According to DFT (r2SCAN), tetragonal Ho$_{3}$Hg (I-4) has a V/N of 28.6 Å³/atom. At the DFT (r2SCAN) level, orthorhombic Ti$_{3}$ZnGa$_{4}$Al$_{2}$ (Cmmm) shows a V/N of 15.3 Å³/atom.